First-principles data

* ferroelectric Pca2_1 Hf₀.₅Zr₀.₅O₂(001) film sandwiched between Ti-terminated TiN(111) electrodes under short-circuit conditions, 8 cation planes thick, ordered alloy, rock-salt TiN strained to fit the film, abrupt single-domain model, polarization counted from cubic fluorite, with Pt in place of the metal of the electrode's first plane at its top interface, polarized toward the top interface, planes counted from the interface that the polarization points away from: r2SCAN+rVV10 (remark: not checked against measurements; an electrode reconstructed) g(E_F) for cation layer 7 0.00092 per eV per cation, g(E_F) for cation layer 8 0.018 per eV per cation